r2SCAN meta-GGA predicts that C on Si's site in Zr2Si (I4/mcm) has a ΔV_rel, 192-site supercell of -10.9 Å3, a shortest defect–Si distance of 2.19 Å and a displacement of the C defect atom from its site center of 0.44 Å.
RPBE gives NaCl-type SnP (remark: not checked against measurements) a combined area of the spin-up and spin-down Fermi surfaces of 32.7 Å⁻², a ⟨v_F⟩ of 13.6 ×10⁵ m/s and a g(E_F), electronic density of states per atom at the Fermi level of 0.335 states/(eV atom).
HSE06 on r2SCAN geometries gives an O atom (bonded to 1 In, 1 Ga and 2 Zn; 2.48 Å from the defect) at an O vacancy holding one H (charge +1; as H on metal; the missing O was bonded to 3 In and 1 Ga; nearest metals Ga at 1.9 Å, In at 2.2 Å, In at 2.4 Å, In at 2.6 Å and Ga at 3.6 Å) in amorphous InGaZnO4 (a-InGaZnO4) (remark: such values missed their lab check; a learned potential made the glass) a ¹⁷O NMR quadrupolar coupling parameter C_Q of 2.25 MHz.
r2SCAN+rVV10//rev-vdW-DF2 predicts that Al(C2H5)2(EtCp) adsorbed on Al-terminated RuAl(100) (remark: the same calculation in rev-vdW-DF2 missed its lab check on binding energies) has a harmonic free energy of adsorption at 10 Pa and 200 °C of -0.19 eV, a harmonic free energy of adsorption at 10 Pa and 300 °C of 0.14 eV and a harmonic free energy of adsorption at 10 Pa and 400 °C of 0.47 eV.
rev-vdW-DF2 gives an adlayer of atomic P on Si-terminated Mo3Si(110) (1.35 nm² cell) (remark: not checked against measurements; at best metastable in rev-vdW-DF2) an E_form per adsorbate (mean, 17.7 nm⁻², reference states PH3(g), H2(g)) of -0.37 eV and an E_form per adsorbate (mean, 18.5 nm⁻², reference states PH3(g), H2(g)) of -0.31 eV.
r2SCAN+rVV10 predicts that a wurtzite Ga0.67Sc0.33N(0001) film sandwiched between Ta-terminated TaN(111) electrodes under short-circuit conditions (8 cation planes thick, ordered alloy with zigzag chains of the rarer cation, rock-salt TaN strained to fit the film, single domain, planes counted from the interface that the polarization points away from) (remark: not checked against measurements; the electrode is strained by up to 6.5%; an interface reacted) has an out-of-plane polar cation–anion displacement δ_z in cation plane 1 of 1.50 Å, an out-of-plane polar cation–anion displacement δ_z in cation plane 2 of 0.53 Å, an out-of-plane polar cation–anion displacement δ_z in cation plane 3 of 0.56 Å, an out-of-plane polar cation–anion displacement δ_z in cation plane 4 of 0.58 Å, an out-of-plane polar cation–anion displacement δ_z in cation plane 5 of 0.58 Å and an out-of-plane polar cation–anion displacement δ_z in cation plane 6 of 0.56 Å.
r2SCAN+SOC + Boltzmann transport with a constant mean free path gives Sc2MgGa2 (P4/mbm) (r2SCAN structure) (remark: not checked against measurements) a relative resistivity change in a transverse magnetic field (orbital effect, averaged over three axes, B times mean free path of 100 T nm) of 2.6 %, a relative resistivity change in a transverse magnetic field (orbital effect, averaged over three axes, B times mean free path of 1000 T nm) of 60 %, an orbital Δρ/ρ (B ∥ I, three-axis average, Bℓ = 100 T nm) of 1.1 % and an orbital Δρ/ρ (B ∥ I, three-axis average, Bℓ = 1000 T nm) of 18 %.
r2SCAN+rVV10 gives HNEt2 adsorbed on bare cubic TaN(100), distorted (undissociated, 0.65 molecules/nm²) (remark: this method missed its lab check; the thin slab distorts; the surface is metastable, as it has a lower form) an adsorbate binding energy E_b (more negative = stronger binding) of -1.60 eV.